Computed values

Within DD-r2SCANH with spin-orbit coupling, Hg2P10Sn5Zn3 (Fdd2, #43) is found to have a calculated band gap of 1.2 eV.

La2Mo2O9 (P1) was studied in r2SCAN, where its V/N equals 14 Å³/atom.

Within HSEsol, AlBaO6SrTa (F-43m, #216) is found to have a V/N of 12 Å³/atom.

Within r2SCANh, MgSnP2 (I-42d) is found to have a calculated direct band gap of 2.29 eV, a ρ of 3.42 g/cm^3 and an energy above the convex hull of competing phases of -10 meV per atom.

As6CsNaSi5Sn (P2_1/m, #11) was studied in r2SCAN, where its ΔEf equals -0.3 eV/atom.

Within r2SCAN, B2GaHf2Sn (Imm2, #44) is found to have a magnetization M of 0.0 Bohr magnetons per atom.

Within an optimally tuned hybrid with spin-orbit coupling, CaMg2N6Zr3 (R3m, #160) is found to have a calculated band gap of 1.6 eV.

Within r2SCAN, HSe16W8 (P-6m2, #187) is found to have a calculated band gap of 0.0 eV.

Within revTPSS, Ir3NiZn4 (Im-3m, #229) is found to have a ρ of 14.35 g/cm^3 and a density of states at the Fermi level of 0.53 per eV per atom.

Ni5Co3O8 (Im-3m) was studied in r2SCAN+U, where its bulk elastic modulus equals 205 GPa.

NiAl16Hf7O40 (P1) was studied in r2SCAN0, where its largest site-resolved magnetic moment equals 2.14 μB and its magnetisation μ0M equals 0.07 T.

Al2Ba2GeLi2Mg2N8Si (P-4, #81) (gap: HSE06, wavelength: 589, thickness: 500) was studied in r2SCAN with independent particles and HSE06's gap, at 589 nm, where its refractive index at 589 nm (for photon energies below the direct gap) equals 2.22 and its optical birefringence at λ = 589 nm (provided ħω is below the direct bandgap) equals 0.041.

Within r2SCAN, against HSE06's band edges, Ni_Cu in AlBe2CuS4 (I-4, #82) is found to have a donor energy level below the bottom of the conduction band of 2.40 eV, a deepest defect level measured from the nearest band edge of 1.05 eV, an energy of the defect's acceptor level (E_VBM = 0) of 2.54 eV, a classical barrier for nonradiative carrier capture of 4.14 eV and an acceptor-related emission peak energy of 2.13 eV.

InGeAsO6 (P312) was studied in DD-r2SCANH with spin-orbit coupling, where its energy by which the lowest direct gap exceeds the band gap with the DD-r2SCANH functional equals 0.13 eV.

Within r2SCAN, a (130)-oriented surface of Na2Se2Zn (Ibam, #72) is found to have a surface energy per unit area of 0.4 J/m2.

Within r2SCAN, Cd3Ni2Zr (Fd-3m, #227) is found to have a ρ of 8.70 g/cm^3, a cohesive energy per atom of 3.21 eV/atom and a density of states at the Fermi level of 0.343 per eV per atom.